At the r2SCAN molecular dynamics level, the recoil ejection of SiBr from the surface of Si(100)-(2×1), with one H on each dimer atom, then modified (H replaced by Br: 0.8 per nm²) (kick along the outward normal to the group SiBr as a whole, which has 3 Si-Si bonds to the surface and whose Si lies 2.08 Å below the highest atom, 1.18 nm² cell at 0 K, one trajectory after a recoil of 19.06 eV, the departing fragment being the kicked atoms with any ligands that hung on them, less any that have broken away) shows a fragment magnetic moment from atomic-sphere integration, t = 72.03 fs of 0.00 Bohr magnetons, a fragment magnetic moment from atomic-sphere integration, t = 85.81 fs of 0.00 Bohr magnetons and a fragment magnetic moment from atomic-sphere integration, t = 98.13 fs of 0.03 Bohr magnetons.
According to r2SCAN molecular dynamics, the recoil ejection of HfF4 from the surface of monoclinic HfO2(-111), initially bare, with O replaced by 2 F at 5.3 per nm² (HfF4 (bridging ligands included) given a 15.76 eV kick normal to and out of the surface, 3 Hf-O, 1 Hf-F and 4 F-Hf bonds to the surface, Hf lying 1.86 Å below the top atom, 1.31 nm² lateral cell, 0 K, one MD run, desorbing fragment = kicked atoms with retained ligands, minus any that broke loose) (remark: may be off, as the trajectory didn't conserve energy well) has a fragment magnetic moment from atomic-sphere integration, t = 153.32 fs of 0.00 Bohr magnetons, a fragment magnetic moment from atomic-sphere integration, t = 189.13 fs of 0.00 Bohr magnetons, a fragment magnetic moment from atomic-sphere integration, t = 228.13 fs of 0.00 Bohr magnetons and a fragment magnetic moment from atomic-sphere integration, t = 272.27 fs of 0.22 Bohr magnetons.
According to r2SCAN molecular dynamics, the recoil ejection of WH from the surface of initially bare W(110), then modified (added H: 1.2 per nm²) (kick along the outward normal to the group WH as a whole with ligands that it shared with its neighbours, which has 10 W-W and 2 H-W bonds to the surface and whose W lies 1.10 Å below the highest atom, 0.85 nm² cell at 0 K, one trajectory after a recoil of 10.74 eV, the departing fragment being the kicked atoms with any ligands that hung on them, less any that have broken away) has a fragment magnetic moment from atomic-sphere integration, t = 177.79 fs of 4.38 Bohr magnetons, a fragment magnetic moment from atomic-sphere integration, t = 239.74 fs of 4.50 Bohr magnetons and a fragment magnetic moment from atomic-sphere integration, t = 317.54 fs of 4.53 Bohr magnetons.